Calculated properties

Task: estimate the DFT-PBEsol result for a (100) slab of tetragonal Y2Sb (I4/mmm) (8.7 Å slab).
Answer: computed bandgap energy 0.00 eV

Q: What does DFT (r2SCAN) give for a neutral carbon-on-nickel antisite defect in orthorhombic NiCN2 (Cmcm) (32-atom simulation cell)?
A: The total spin moment per cell is 2.002 μB and the largest local spin magnetic moment μ_spin is 1.495 μB.

Q: What does DFT-PBEsol give for a (100) slab of tetragonal BaNiRuGe2 (I-4m2) (6.1 Å slab)?
A: The electronic DOS in a window of about ±0.2 eV centered on the Fermi energy is 0.510 states/eV per atom.

Task: estimate the r2SCAN+SOC result for a (010) slab of monoclinic WSb2S (C2/m) (4.8 Å slab) (remark: doubtful: it includes the strain energy of another functional's geometry).
Answer: surface energy γ 0.82 J/m²

Q: What does DFT (r2SCAN) give for tetragonal WRh2Al (P4/mmm)?
A: The bulk modulus is 263 GPa.

Q: What does DFT (r2SCAN) give for monoclinic ordered Ba1.5Ca0.5AuO2Cl (Pm)?
A: The V/N is 24.1 A^3/atom.

Q: What does optPBE-vdW give for a (010) slab of orthorhombic Nb3MoRu (Cmcm) (16.1 Å slab) (remark: doubtful: it includes the strain energy of another functional's geometry)?
A: The surface energy γ is 2.91 J/m².

Task: estimate the optPBE-vdW result for a (101) slab of tetragonal GdPdSb2 (P4/nmm) (8.0 Å slab).
Answer: electronic DOS in a window of about ±0.2 eV centered on the Fermi energy 0.795 states/eV per atom, near-EF spin polarization -28.13 % and largest local spin magnetic moment μ_spin 6.716 μB

Task: estimate the DFT-PBEsol result for a (101) slab of tetragonal SrY4In5 (P4/mmm) (11.1 Å slab) (remark: doubtful).
Answer: electronic DOS in a window of about ±0.2 eV centered on the Fermi energy 0.882 states/eV per atom

Task: estimate the PET-OMAD-S (machine-learned potential) result for a neutral tin monovacancy (next to 2 Ge and 2 Si) in orthorhombic ordered Si0.5Ge0.3Sn0.2 (Imm2) (30-atom cell, chemical potentials of the pure elements).
Answer: E_form 2.05 eV

Task: estimate the mBJ result for Pb3O4 (P21/c) (remark: doubtful).
Answer: direction-averaged hole mass mh (harmonic mean) 1.825 m₀

Q: What does MACE-MPA-0+D3(BJ) (machine-learned potential) give for a sheet of HfPt2S3Se3 (Cm) (1 layer)?
A: The cleavage energy is 0.57 J/m².